When a neutral Br interstitial in Ba4PtPdBr2 [P2/m] (32-atom cell, from the pure elements) is calculated with vdW-DF3-opt2 (remark: doubtful: it includes the strain energy of another functional's geometry), the defect formation energy is -2.3 eV.
When a neutral Ge monovacancy (V_Ge) in YRhGe [Pnma, orthorhombic] (24-atom supercell, referenced to the pure elements) is calculated with r²SCAN+D3(BJ), the defect formation energy is 3.1 eV.